Simulation summary

1. SbTeZn₂ (Amm2): DFT-PBEsol minimum optical phonon frequency ω_min at the Γ point (imaginary modes negative) 63.91 cm^-1, electron-phonon coupling constant λ 0.672, electron mean free path at 300 K 5.471 nm
2. Cs₂Na₂STe (P4mm): DD-RSH-CAM calculated minimum direct energy gap 3.689 eV
3. Ag2AuTlTiO4 (P-42m): DFT-PBEsol (remark: without LO-TO splitting) highest Γ-point phonon frequency 588 cm^-1
4. BiGa₂SbSe₈ (Cmmm): DFT-PBEsol average volume per atom 26.0 Å³/atom
5. Cd₄Hg₂SSe₄Te (Cm): DFT-HSE06 me* 0.07 m_0
6. GeHg₂P₄Sn (I4̄): evGW@r2SCAN calculated bandgap energy 0.50 eV
7. chalcopyrite LiInTe2 (I-42d): DFT-HSE06 calculated minimum direct energy gap 2.260 eV; vs experiment: band gap 1.46 eV (chalcopyrite)
8. InTa₃ (P6₃/mmc): AM05 calculated bandgap energy 0.00 eV